Simulation summary

NiAu₂In(100) in #139 (8.1 Å slab) was studied in DFT (LDA), where its E_vac − EF equals 4.82 eV.
The (11-20) surface of NaZrS2 in R-3m (7.2 Å film) was studied in DFT (PBEsol), where its E_vac − EF equals 3.62 eV.
Within DFT (PBEsol), the (100) surface of RhCo2Ni in I4/mmm (3.6 Å film) is found to have an E_vac − EF of 4.84 eV.
Within hybrid DFT (HSE06), V₃W₃Cr₂(010) in #71 (10.7 Å slab) is found to have an E_vac − EF of 4.94 eV.
Within HSE06+D3(BJ), an atomically thin sheet of TaBSe in #166 (layer count 1) is found to have an E_vac − EF of 4.78 eV.
Within r²SCAN+SOC, the (11-20) surface of LaIrGe in P63/mmc (6.4 Å film) is found to have an E_vac − EF of 3.47 eV.
The (10-10) surface of Nb in P63/mmc (9.4 Å film) was studied in vdW-DF3-opt1, where its E_vac − EF equals 4.30 eV. Experiment gives Nb (Im-3m) a work function of 4 eV (W0 in W = W0 + alpha T, extrapolated to 0 K, thermionic emission).
Within DFT (PBEsol), the (110) surface of Hf5Zn in P4/mmm (4.4 Å film) is found to have an E_vac − EF of 4.14 eV.